Computed values

[rev-vdW-DF2] bare Pd(111) substrate, ordered monolayer of the thiol C10H5F17S (R-SH → RS* + ½ H2, R = 1H,1H,2H,2H-perfluorodecyl), areal density 3.05 nm⁻², 1-molecule supercell (remark: this kind of calculation missed its lab check; r2SCAN+rVV10's magnetism here may be an artefact): monolayer thickness d between the uppermost atoms of the uncoated substrate and of the molecules, neglecting H = 12.1 angstrom
[rev-vdW-DF2] Si(111), with one OH on each top Si atom, ordered monolayer of the aminosilane C12H29NSi (O-H* + R-SiMe2(NMe2) → O-SiMe2R* + HNMe2, R = octyl), areal density 2.61 nm⁻², 1-molecule supercell (remark: this kind of calculation missed its lab check): monolayer thickness d between the uppermost atoms of the uncoated substrate and of the molecules, neglecting H = 8.0 angstrom
[rev-vdW-DF2] bare Ir(111) substrate, ordered monolayer of the thiol C6HF5S (R-SH → RS* + ½ H2, R = pentafluorophenyl), areal density 3.93 nm⁻², 2-molecule supercell (remark: this kind of calculation missed its lab check): monolayer thickness d between the uppermost atoms of the uncoated substrate and of the molecules, neglecting H = 6.9 angstrom
[rev-vdW-DF2] TiO2(101) (anatase, clean surface), ordered monolayer of the thiol C6HF5S (R-SH → RS* + H*, R = pentafluorophenyl, H* on a surface anion), areal density 2.58 nm⁻², 1-molecule supercell (remark: this kind of calculation missed its lab check): monolayer thickness d between the uppermost atoms of the uncoated substrate and of the molecules, neglecting H = 4.6 angstrom
[rev-vdW-DF2] bare Ag(111) substrate, ordered monolayer of the phosphonic acid C10H6F17O3P (R-PO(OH)2 → RPO3* + H2, R = 1H,1H,2H,2H-perfluorodecyl), areal density 2.78 nm⁻², 1-molecule supercell (remark: this kind of calculation missed its lab check): monolayer thickness d between the uppermost atoms of the uncoated substrate and of the molecules, neglecting H = 12.8 angstrom
[rev-vdW-DF2] bare Ta(110) substrate, ordered monolayer of the phosphonic acid C6H7O3P (R-PO(OH)2 → RPO3H* + ½ H2, R = phenyl), areal density 4.35 nm⁻², 2-molecule supercell (remark: this kind of calculation missed its lab check; a ring has leant over, and binds through its carbons; a proton has passed between the heads, so the equation gives their average form): monolayer thickness d between the uppermost atoms of the uncoated substrate and of the molecules, neglecting H = 5.3 angstrom
[rev-vdW-DF2] bare hexagonal La2O3(0001), ordered monolayer of the thiol C10H5F17S (R-SH → RS* + H*, R = 1H,1H,2H,2H-perfluorodecyl, H* on a surface anion), 3.74 molecules per nm², 2 per cell (remark: this kind of calculation missed its lab check; includes a rearrangement of the surface): monolayer thickness d between the uppermost atoms of the uncoated substrate and of the molecules, neglecting H = 14.2 angstrom
[rev-vdW-DF2] bare Rh(111) substrate, ordered monolayer of the thiol C11H22S (R-SH → RS* + ½ H2, R = undec-10-enyl), areal density 4.6 nm⁻², 2-molecule supercell (remark: this kind of calculation missed its lab check): monolayer thickness d between the uppermost atoms of the uncoated substrate and of the molecules, neglecting H = 13.1 angstrom
[rev-vdW-DF2] 4H-SiC(0001) surface with 1 ML OH (one per outermost Si atom), ordered monolayer of the aminosilane C11H19NSi (O-H* + R-SiMe2(NMe2) → O-SiMe2R* + HNMe2, R = benzyl), areal density 2.04 nm⁻², 1-molecule supercell (remark: this kind of calculation missed its lab check; on the hexagonally stacked one of this polytype's two terraces): monolayer thickness d between the uppermost atoms of the uncoated substrate and of the molecules, neglecting H = 6.6 angstrom
[rev-vdW-DF2] bare Al(111) substrate, ordered monolayer of the sulfonic acid C18H38O3S (R-SO3H → RSO3* + ½ H2, R = octadecyl), areal density 3.63 nm⁻², 1-molecule supercell (remark: this kind of calculation missed its lab check): monolayer thickness d between the uppermost atoms of the uncoated substrate and of the molecules, neglecting H = 18.5 angstrom
[rev-vdW-DF2] bare GaN(10-10), ordered monolayer of the phosphonic acid C11H25O3P (R-PO(OH)2 → RPO3H* + H*, R = undecyl, H* on a surface anion), 2.43 molecules per nm², 2 per cell (remark: this kind of calculation missed its lab check; protons moved, so the layer isn't quite the equation's product): monolayer thickness d between the uppermost atoms of the uncoated substrate and of the molecules, neglecting H = 9.1 angstrom
[rev-vdW-DF2] bare Ru(0001) substrate, ordered monolayer of the phosphonic acid C6H6F9O3P (R-PO(OH)2 → RPO3H* + ½ H2, R = 1H,1H,2H,2H-perfluorohexyl), areal density 2.65 nm⁻², 1-molecule supercell (remark: this kind of calculation missed its lab check): monolayer thickness d between the uppermost atoms of the uncoated substrate and of the molecules, neglecting H = 8.9 angstrom